Computed values

zinc silicon arsenide (ZnSiAs$_{2}$) in R3m, T = 300 K
functional: r2SCAN
median heat-carrier MFP: 150 nm
median v$_{g}$ (heat carriers): 2.6 km/s
median phonon scattering time for heat-carrying modes: 56 ps

VAl$_{2}$GaO$_{6}$ in R3
functional: r2SCAN+U
Ga-projected ⟨ω$_{ph}$⟩: 237 1/cm
Al-projected ⟨ω$_{ph}$⟩: 410 1/cm
V-projected ⟨ω$_{ph}$⟩: 314 1/cm
O-projected ⟨ω$_{ph}$⟩: 499 1/cm

PbRbIO$_{6}$ in P6$_{3}$22
functional: r2SCAN
elastic constant C$_{11}$: 128 GPa
elastic constant C$_{12}$: 79.1 GPa
elastic constant C$_{13}$: 17.8 GPa
elastic constant C$_{33}$: 38.8 GPa
elastic constant C$_{44}$: 13.1 GPa

Cu$_{9}$SbAs$_{2}$S$_{12}$ in I$\bar{4}$2m
functional: r2SCAN
square root of the c-axis mean-square displacement (MSD) of S at 298 K: 0.097 Å
rms vibrational amplitude of sulfur in a direction perpendicular to c at 298 K: 0.096 Å

AgAlTeSe in Cc
functional: r2SCAN + SOC
undoped Seebeck coefficient at 900 K in the density-of-states scattering model: -904 μV K⁻¹

V$_{2}$OF$_{4}$ in C2/c, T = 600 K
functional: r2SCAN+U
frequency below which phonons contribute 50% of κ$_{L}$: 73 1/cm
frequency below which phonons contribute 90% of κ$_{L}$: 230 1/cm

zinc-blende BP in F-43m, electrons
functional: HSE06 + SOC
Seebeck coefficient S at T = 600 K and doping concentration 1e+18 cm⁻³: -617 μV K⁻¹
Seebeck coefficient S at T = 600 K and doping concentration 1e+19 cm⁻³: -419 μV K⁻¹
Seebeck coefficient S at T = 600 K and doping concentration 1e+20 cm⁻³: -227 μV K⁻¹
Seebeck coefficient S at T = 600 K and doping concentration 1e+21 cm⁻³: -77 μV K⁻¹

calcium molybdate (CaMoO$_{4}$) in I4$_{1}$/amd
functional: r2SCAN
c$_{v}$ at 298 K: 0.567 kJ/(kg K)

ZrSnS3 in Pnma, holes
functional: HSE06 + SOC
Seebeck coefficient S at room temperature and doping concentration 1e+18 cm⁻³: 501 μV K⁻¹
Seebeck coefficient S at room temperature and doping concentration 1e+19 cm⁻³: 305 μV K⁻¹
Seebeck coefficient S at room temperature and doping concentration 1e+20 cm⁻³: 128 μV K⁻¹
Seebeck coefficient S at room temperature and doping concentration 1e+21 cm⁻³: 28 μV K⁻¹

YAM (Y$_{4}$Al$_{2}$O$_{9}$) in P2$_{1}$/c
functional: r2SCAN
α$_{e}$: 2.35
electron polaron stabilization energy: 154 meV
electron polaron mass: 0.81 mₑ
mean polar LO phonon energy: 64 meV

In$_{5}$S$_{5}$Br in Pmn2$_{1}$, negative charge carriers (e⁻)
functional: r2SCAN + SOC
Seebeck coefficient S at T = 600 K and doping concentration 1e+18 cm⁻³: -605 μV K⁻¹
Seebeck coefficient S at T = 600 K and doping concentration 1e+19 cm⁻³: -407 μV K⁻¹
Seebeck coefficient S at T = 600 K and doping concentration 1e+20 cm⁻³: -212 μV K⁻¹
Seebeck coefficient S at T = 600 K and doping concentration 1e+21 cm⁻³: -53 μV K⁻¹

Cs2CeCl6 in P-3m1
functional: r2SCAN+rVV10
Cs-projected ⟨ω$_{ph}$⟩: 52 1/cm
Ce-projected ⟨ω$_{ph}$⟩: 136 1/cm
Cl-projected ⟨ω$_{ph}$⟩: 140 1/cm

Hf$_{5}$Sc$_{3}$N$_{8}$ in R$\bar{3}$m
functional: r2SCAN
square root of the c-axis mean-square displacement (MSD) of Sc at 298 K: 0.056 Å
rms vibrational amplitude of scandium in a direction perpendicular to c at 298 K: 0.056 Å
square root of the c-axis mean-square displacement (MSD) of Hf at 298 K: 0.051 Å
rms vibrational amplitude of hafnium in a direction perpendicular to c at 298 K: 0.051 Å
square root of the c-axis mean-square displacement (MSD) of N at 298 K: 0.060 Å
rms vibrational amplitude of nitrogen in a direction perpendicular to c at 298 K: 0.060 Å

AlSc$_{3}$N in Pm$\bar{3}$m
functional: r2SCAN
ħΩ_p: 3.1 eV
rms electron speed at E$_{F}$: 0.36 ×10⁶ m/s
density of states at the Fermi level for both spins: 0.49 per eV per atom
λ$_{ep}$: 0.19
λ$_{tr}$: 0.21
phonon energy at which the cumulative transport electron-phonon coupling reaches half its total: 28 meV

Ag2BeSiSe4 in I-4, electrons
functional: r2SCAN + SOC
Seebeck coefficient S at room temperature and doping concentration 1e+18 cm⁻³: -272 μV K⁻¹
Seebeck coefficient S at room temperature and doping concentration 1e+19 cm⁻³: -106 μV K⁻¹
Seebeck coefficient S at room temperature and doping concentration 1e+20 cm⁻³: -28 μV K⁻¹

AlTh$_{2}$H$_{4}$ in I4/mcm, negative charge carriers (e⁻)
functional: r2SCAN + SOC
remark: The undoped crystal's own electrons and holes change the coefficient by 10 μV/K or more up to 10²¹ per cm³ at 300 K, up to 10²¹ at 600 K and up to 10²¹ at 900 K, and the second set's often at heavier doping and lower temperature too. Those values, of which some even have their sign reversed, hang on the overlap, and on giving electrons and holes the same relaxation time. r2SCAN can close a real gap. HSE06 gives these bands no gap
Seebeck coefficient S at T = 900 K and doping concentration 1e+18 cm⁻³: 3 μV K⁻¹
Seebeck coefficient S at T = 900 K and doping concentration 1e+19 cm⁻³: 3 μV K⁻¹
Seebeck coefficient S at T = 900 K and doping concentration 1e+20 cm⁻³: 3 μV K⁻¹
Seebeck coefficient S at T = 900 K and doping concentration 1e+21 cm⁻³: 0 μV K⁻¹

tin sesquioxide (Sn$_{2}$O$_{3}$) in R$\bar{3}$
functional: r2SCAN+rVV10
high-frequency edge of the phonon DOS: 659 1/cm
highest long-wavelength LO phonon frequency ω$_{LO}$: 659 1/cm
average phonon wavenumber: 329 1/cm
first-moment Debye temperature: 631 K
largest phonon DOS gap: 60 1/cm
zero-point energy: 61.2 meV atom⁻¹

Sr3Ge2B6O16 in P-1, electrons
functional: r2SCAN + SOC
Seebeck coefficient S at T = 600 K and doping concentration 1e+18 cm⁻³: -523 μV K⁻¹
Seebeck coefficient S at T = 600 K and doping concentration 1e+19 cm⁻³: -327 μV K⁻¹
Seebeck coefficient S at T = 600 K and doping concentration 1e+20 cm⁻³: -147 μV K⁻¹
Seebeck coefficient S at T = 600 K and doping concentration 1e+21 cm⁻³: -35 μV K⁻¹

LiSrP in P63/mmc
functional: r2SCAN
nearest-neighbour bond length d(Li–P): 2.52 Å
nearest-neighbour bond length d(Li–Sr): 3.23 Å

BiTi$_{2}$ in I4/mmm
functional: r2SCAN
one-dimensional r.m.s. amplitude of vibration of titanium atoms at 298 K: 0.088 Å
one-dimensional r.m.s. amplitude of vibration of bismuth atoms at 298 K: 0.082 Å

PdTi2S6 in P-1
functional: r2SCAN+rVV10
high-frequency edge of the phonon DOS: 477 1/cm
average phonon wavenumber: 247 1/cm
first-moment Debye temperature: 473 K
largest phonon DOS gap: 64 1/cm
zero-point energy: 45.9 meV atom⁻¹
c$_{v}$ at 298 K: 0.498 kJ/(kg K)

Ag$_{8}$Ca$_{3}$ in Im$\bar{3}$m
functional: r2SCAN
remark: In frozen waves, with the same functional and other k-points, the mode nearest to the one at 6 cm⁻¹ lies at 20, so that frequency is doubtful
pressure derivative of the highest mode frequency: 5.7 cm-1/GPa
mode Grüneisen parameter of the highest-frequency phonon: 1.78
γ$_{min}$ for phonon modes with ω ≥ 50 cm-1: 0.9
bulk modulus of elasticity: 56 GPa

Sr2GdO4 in Pbam
functional: r2SCAN
Sr-projected ⟨ω$_{ph}$⟩: 143 1/cm
Gd-projected ⟨ω$_{ph}$⟩: 135 1/cm
O-projected ⟨ω$_{ph}$⟩: 320 1/cm

Ca$_{2}$BaSe$_{3}$ in P$\bar{3}$m1, T = 600 K
functional: r2SCAN+rVV10
cubic force at classical thermal amplitudes (% of harmonic): 27
percent of heat-carrying phonon scattering due to four-phonon processes: 17
coherence contribution to lattice thermal conductivity in percent: 6